At the r2SCAN+rVV10 level, the (1 1 1) surface of Ba3 N1 Pb1 [Pm-3m] shows a surface energy of 0.47 J/m².

At the r2SCAN level, the (1 2 0) surface of potassium stannate [Pnma] shows a surface energy of 0.64 J/m².